Calculated properties

compound  system  theory  remark  core-level Co 2p3/2 binding energy (from the Fermi level, calibrated to one measured line) [eV]
clean Co(0001)  surface Co atom (bonded to 9 Co, and to Mo of the adsorbate; 0.1 Å below the adsorbate-free surface's top heavy atom) beside the adsorbed product of the step MoO2Cl2 → MoO2Cl* + Cl*, coverage 1.19 per nm²  PBEsol ΔSCF on r2SCAN+rVV10 geometries  its lab check passed, but had no case like this; its calibration, in a metal, may not carry over; the product may have lower forms; about the mean of a spin-split line  778.50